Within PBE, ordered Cd₀.₅Hg₀.₅S₀.₅Te₀.₅ [No. 156] (-0.8% biaxial strain parallel to (0001)) is found to have a softest optical mode frequency at q = 0 (negative if unstable) of 20.76 cm^-1.
Within PET-OMat-S (machine-learned potential), ordered NiAs₀.₅Sb₀.₅ [No. 8] is found to have a softest optical mode frequency at q = 0 (negative if unstable) of 23.19 cm^-1.
Within rev-vdW-DF2, boron antimonide [No. 187] is found to have a softest optical mode frequency at q = 0 (negative if unstable) of -167.3 cm^-1.
Co₂PtNi [No. 65] was studied in EAM (force field), where its softest optical mode frequency at q = 0 (negative if unstable) equals 98.76 cm^-1.
Within PBE, niccolite (nickel arsenide) is found to have a softest optical mode frequency at q = 0 (negative if unstable) of 106.7 cm^-1.
Within PBEsol, a sheet of ZrSnS4 (+3% uniaxial strain in its plane, at right angles to a shortest lattice vector) (remark: doubtful) is found to have a softest optical mode frequency at q = 0 (negative if unstable) of 25.01 cm^-1.
tantalum pentoxide [No. 65] (+2.25% biaxial strain parallel to (001), zero out-of-plane strain) was studied in PBE, where its softest optical mode frequency at q = 0 (negative if unstable) equals -90.82 cm^-1, its average high-frequency dielectric constant equals 5.507 and its long-wavelength refractive index n_∞ averaged over polarisation directions equals 2.347. In the lab, unstrained Ta2O5 (phase not stated) shows an electronic permittivity of 4.84 (from refractive index squared) and a refractive index of 2.24 (single crystal, at 514.5 nm).
Within MACE-MPA-0 (machine-learned potential), CaCo₂PAs [No. 107] (remark: doubtful: it relaxed to a cell whose proportions differ from the given one's by over 8%) is found to have a softest optical mode frequency at q = 0 (negative if unstable) of 136.4 cm^-1.